DFT results

Crystal & Case & Theory & Remark & Interatomic distance of the Ti-Ti pair the load elongates most, at 0% strain [Å] & Radius of the largest empty sphere between nuclei at 0% strain [Å] \\
\hline
Cd substituting for Ti at the (11-21)[1-100] symmetric tilt grain boundary in hcp Ti & 0 K tensile test normal to the grain boundary with no lateral cell relaxation, one Cd atom for every 0.25 nm² of boundary, 36-site bicrystal model measuring 5.1 Å in its narrowest direction with a boundary every 13 Å, original gauge length for strain taken as the clean bicrystal's length & DFT-r2SCAN & a lower structure of the boundary may exist; the cell's two boundaries interact; the boundary hardly binds this guest, so it's unlikely to reach this coverage & 3.00 & 2.0 \\